DFT results

Task: estimate the r²SCAN result for ordered In0.6Ga0.2Al0.2Sb (Pm).
Answer: alloy formation enthalpy from the Cm parent compounds Ga4AlSb5 and In4AlSb5 7.628 meV per atom

Q: What does HSE06 give for ordered In0.5Ga0.3Al0.2Sb (Pm) (remark: doubtful: it includes the strain energy of another functional's geometry)?
A: The alloy formation enthalpy from the Cm parent compounds Ga4AlSb5 and In4AlSb5 is 8.947 meV per atom.